With r2SCAN+U, we obtain for CoAlF6 (P-1) a m_e* (DOS) of 27 mₑ, a N_c at room temperature of 3.5e+21 cm^-3, a ΔE to next CB (same spin) of 0.14 eV, a m_h of 9.5 mₑ, a density of states effective mass of holes of 11 mₑ and a valence band effective density of states N_v at room temperature of 8.7e+20 cm^-3.

With r2SCAN meta-GGA, we obtain for Gd4Si3S12 (P21/c) a m_e* (DOS) of 14 mₑ, a N_c at room temperature of 1.4e+21 cm^-3, a ΔE to next CB (same spin) of 0.00 eV, an exchange splitting between the conduction band minima of the two spin channels of 0.05 eV, a m_h of 3.2 mₑ and a density of states effective mass of holes of 2.8 mₑ.

With r2SCAN meta-GGA, we obtain for CaGe(BO3)2 (C2/c) a m_e* (DOS) of 0.70 mₑ, a N_c at room temperature of 1.5e+19 cm^-3, a gap to the next-higher conduction band of 0.36 eV, a m_h of 4.4 mₑ, a density of states effective mass of holes of 9.3 mₑ and a valence band effective density of states N_v at room temperature of 7.1e+20 cm^-3.

With r2SCAN+U, we obtain for Na4NiO6Ru (C2) a m_e* (DOS) of 13 mₑ, a N_c at room temperature of 1.1e+21 cm^-3, a ΔE to next CB (same spin) of 0.73 eV, a m_h of 11 mₑ, a density of states effective mass of holes of 17 mₑ and a valence band effective density of states N_v at room temperature of 1.8e+21 cm^-3.

With r2SCAN+rVV10, we obtain for P2S8SrU (P4_2/mbc) a m_e* (DOS) of 6.9 mₑ, a N_c at room temperature of 4.6e+20 cm^-3, a ΔE to next CB (same spin) of 0.00 eV, an exchange splitting between the conduction band minima of the two spin channels of 0.89 eV, a m_h of 15 mₑ and a density of states effective mass of holes of 7.2 mₑ.

Calculations on C13H12N2O2 (Cc) with r2SCAN+rVV10 yield a m_e* (DOS) of 15 mₑ, a N_c at room temperature of 1.5e+21 cm^-3, a gap to the next-higher conduction band of 0.00 eV, a m_h of 11 mₑ, a density of states effective mass of holes of 12 mₑ and a valence band effective density of states N_v at room temperature of 1e+21 cm^-3.

With r2SCAN+rVV10, we obtain for Fr5H6Rb (C2/m) a m_e* (DOS) of 0.87 mₑ, a N_c at room temperature of 2e+19 cm^-3, a gap to the next-higher conduction band of 0.89 eV, a m_h of 0.70 mₑ, a density of states effective mass of holes of 1.4 mₑ and a valence band effective density of states N_v at room temperature of 4.2e+19 cm^-3.

Calculations on Rb3SbSe4 (Pnma) with r2SCAN+rVV10 yield a m_e* (DOS) of 0.54 mₑ, a N_c at room temperature of 9.9e+18 cm^-3, a gap to the next-higher conduction band of 0.30 eV, a m_h of 4.0 mₑ, a density of states effective mass of holes of 4.1 mₑ and a valence band effective density of states N_v at room temperature of 2.1e+20 cm^-3.

With r2SCAN+rVV10, we obtain for C2F6MgO6S2 (R-3) a m_e* (DOS) of 1.2 mₑ, a N_c at room temperature of 3.2e+19 cm^-3, a gap to the next-higher conduction band of 0.20 eV, a m_h of 13 mₑ, a density of states effective mass of holes of 25 mₑ and a valence band effective density of states N_v at room temperature of 3.2e+21 cm^-3.

With r2SCAN+rVV10, we obtain for C33H24N4 (P1) a m_e* (DOS) of 2.5 mₑ, a N_c at room temperature of 1e+20 cm^-3, a gap to the next-higher conduction band of 0.11 eV, a m_h of 4.0 mₑ, a density of states effective mass of holes of 4.8 mₑ and a valence band effective density of states N_v at room temperature of 2.6e+20 cm^-3.

With r2SCAN+rVV10, we obtain for Ba2BeSb2 (Ibam) a m_e* (DOS) of 0.55 mₑ, a N_c at room temperature of 1e+19 cm^-3, a gap to the next-higher conduction band of 0.10 eV, a m_h of 0.54 mₑ, a density of states effective mass of holes of 1.5 mₑ and a valence band effective density of states N_v at room temperature of 4.5e+19 cm^-3.

With r2SCAN meta-GGA, we obtain for CaIrAsO6 (P-31c) a m_e* (DOS) of 21 mₑ, a N_c at room temperature of 2.4e+21 cm^-3, a ΔE to next CB (same spin) of 0.06 eV, a m_h of 1.4 mₑ, a density of states effective mass of holes of 3.4 mₑ and a valence band effective density of states N_v at room temperature of 1.6e+20 cm^-3.

Calculations on F6KRhZn (Imma) with r2SCAN meta-GGA yield a m_e* (DOS) of 5.1 mₑ, a N_c at room temperature of 2.9e+20 cm^-3, a gap to the next-higher conduction band of 0.72 eV, a m_h of 5.4 mₑ, a density of states effective mass of holes of 10 mₑ and a valence band effective density of states N_v at room temperature of 8e+20 cm^-3.

Calculations on C17H13F4NO (P-1) with r2SCAN+rVV10 yield a m_e* (DOS) of 13 mₑ, a N_c at room temperature of 1.1e+21 cm^-3, a gap to the next-higher conduction band of 0.06 eV, a m_h of 11 mₑ, a density of states effective mass of holes of 9.9 mₑ and a valence band effective density of states N_v at room temperature of 7.8e+20 cm^-3.

With r2SCAN meta-GGA, we obtain for PbSr2 (Pnma) a m_e* (DOS) of 0.094 mₑ, a N_c at room temperature of 7.2e+17 cm^-3, a gap to the next-higher conduction band of 0.02 eV, a m_h of 0.29 mₑ, a density of states effective mass of holes of 0.68 mₑ and a valence band effective density of states N_v at room temperature of 1.4e+19 cm^-3.

With r2SCAN meta-GGA, we obtain for Ba2SrV2O8 (R3m) a m_e* (DOS) of 5.5 mₑ, a N_c at room temperature of 3.3e+20 cm^-3, a gap to the next-higher conduction band of 0.21 eV, a m_h of 4.0 mₑ, a density of states effective mass of holes of 6.3 mₑ and a valence band effective density of states N_v at room temperature of 4e+20 cm^-3.

With r2SCAN+rVV10, we obtain for Ba2CaS3 (Immm) a m_e* (DOS) of 0.70 mₑ, a N_c at room temperature of 1.5e+19 cm^-3, a gap to the next-higher conduction band of 0.66 eV, a m_h of 0.94 mₑ, a density of states effective mass of holes of 2.4 mₑ and a valence band effective density of states N_v at room temperature of 9.3e+19 cm^-3.

Calculations on La2N4SrTh (Fmm2) with r2SCAN meta-GGA yield a m_e* (DOS) of 1.1 mₑ, a N_c at room temperature of 2.8e+19 cm^-3, a gap to the next-higher conduction band of 0.39 eV, a m_h of 0.80 mₑ, a density of states effective mass of holes of 1.7 mₑ and a valence band effective density of states N_v at room temperature of 5.4e+19 cm^-3.

Calculations on C18H14OS2 (P-1) with r2SCAN+rVV10 yield a m_e* (DOS) of 4.3 mₑ, a N_c at room temperature of 2.3e+20 cm^-3, a gap to the next-higher conduction band of 0.06 eV, a m_h of 4.5 mₑ, a density of states effective mass of holes of 5.2 mₑ and a valence band effective density of states N_v at room temperature of 2.9e+20 cm^-3.

Calculations on Bi2S6SnSr (R3) with r2SCAN+rVV10 yield a m_e* (DOS) of 4.2 mₑ, a N_c at room temperature of 2.1e+20 cm^-3, a gap to the next-higher conduction band of 0.80 eV, a m_h of 0.74 mₑ, a density of states effective mass of holes of 0.73 mₑ and a valence band effective density of states N_v at room temperature of 1.6e+19 cm^-3.

Calculations on CsF8HgPd2 (P-1) with r2SCAN meta-GGA yield a m_e* (DOS) of 14 mₑ, a N_c at room temperature of 1.2e+21 cm^-3, a ΔE to next CB (same spin) of 1.51 eV, an exchange splitting between the conduction band minima of the two spin channels of 1.37 eV, a m_h of 16 mₑ and a density of states effective mass of holes of 6.6 mₑ.

With r2SCAN meta-GGA, we obtain for Cu2LuO4 (C2/c) a m_e* (DOS) of 1.6 mₑ, a N_c at room temperature of 5.1e+19 cm^-3, a ΔE to next CB (same spin) of 0.49 eV, a m_h of 4.7 mₑ, a density of states effective mass of holes of 7.6 mₑ and a valence band effective density of states N_v at room temperature of 5.3e+20 cm^-3.

Calculations on CsSrI3 (Cmcm) with r2SCAN+rVV10 yield a m_e* (DOS) of 0.69 mₑ, a N_c at room temperature of 1.4e+19 cm^-3, a gap to the next-higher conduction band of 0.12 eV, a m_h of 2.4 mₑ, a density of states effective mass of holes of 4.5 mₑ and a valence band effective density of states N_v at room temperature of 2.4e+20 cm^-3.

Calculations on C16H10O4 (P2_1/c) with r2SCAN+rVV10 yield a m_e* (DOS) of 15 mₑ, a N_c at room temperature of 1.4e+21 cm^-3, a gap to the next-higher conduction band of 0.00 eV, a m_h of 1.9 mₑ, a density of states effective mass of holes of 1.8 mₑ and a valence band effective density of states N_v at room temperature of 6e+19 cm^-3.

Calculations on P4Sr5 (Cmce) with r2SCAN+rVV10 yield a m_e* (DOS) of 5.1 mₑ, a N_c at room temperature of 2.9e+20 cm^-3, a gap to the next-higher conduction band of 0.00 eV, a m_h of 0.89 mₑ, a density of states effective mass of holes of 1.5 mₑ and a valence band effective density of states N_v at room temperature of 4.4e+19 cm^-3.

Calculations on GdO6Rb3Sb2 (P-3m1) with r2SCAN meta-GGA yield a m_e* (DOS) of 1.1 mₑ, a N_c at room temperature of 3e+19 cm^-3, a ΔE to next CB (same spin) of 0.85 eV, an exchange splitting between the conduction band minima of the two spin channels of 0.03 eV, a m_h of 1.1 mₑ and a density of states effective mass of holes of 0.66 mₑ.

With r2SCAN meta-GGA, we obtain for AlCuLa2S5 (Cmc2_1) a m_e* (DOS) of 0.95 mₑ, a N_c at room temperature of 2.3e+19 cm^-3, a gap to the next-higher conduction band of 0.33 eV, a m_h of 1.0 mₑ, a density of states effective mass of holes of 1.4 mₑ and a valence band effective density of states N_v at room temperature of 3.9e+19 cm^-3.

Calculations on La6TiGe2S14 (P3) with r2SCAN meta-GGA yield a m_e* (DOS) of 2.0 mₑ, a N_c at room temperature of 7.3e+19 cm^-3, a ΔE to next CB (same spin) of 0.06 eV, a density of states effective mass of holes of 14 mₑ, a valence band effective density of states N_v at room temperature of 1.3e+21 cm^-3 and a splitting between the top valence band and the next same-spin band of 0.00 eV.

With r2SCAN+U, we obtain for Li7O12Ti5 (P1) a m_e* (DOS) of 5.1 mₑ, a N_c at room temperature of 2.9e+20 cm^-3, a ΔE to next CB (same spin) of 0.02 eV, an exchange splitting between the conduction band minima of the two spin channels of 0.04 eV, a m_h of 4.0 mₑ and a density of states effective mass of holes of 3.0 mₑ.

Calculations on CaCl6HgK2 (R3) with r2SCAN+rVV10 yield a m_e* (DOS) of 0.75 mₑ, a N_c at room temperature of 1.6e+19 cm^-3, a gap to the next-higher conduction band of 2.77 eV, a m_h of 2.3 mₑ, a density of states effective mass of holes of 5.4 mₑ and a valence band effective density of states N_v at room temperature of 3.2e+20 cm^-3.

With r2SCAN meta-GGA, we obtain for ZnMoO4 (P21/c) a m_e* (DOS) of 4.2 mₑ, a N_c at room temperature of 2.2e+20 cm^-3, a gap to the next-higher conduction band of 0.23 eV, a m_h of 2.6 mₑ, a density of states effective mass of holes of 4.1 mₑ and a valence band effective density of states N_v at room temperature of 2.1e+20 cm^-3.

Calculations on AgInSTe (Cc) with r2SCAN+rVV10 yield a m_e* (DOS) of 0.10 mₑ, a N_c at room temperature of 8e+17 cm^-3, a gap to the next-higher conduction band of 1.75 eV, a m_h of 0.55 mₑ, a density of states effective mass of holes of 0.60 mₑ and a valence band effective density of states N_v at room temperature of 1.2e+19 cm^-3.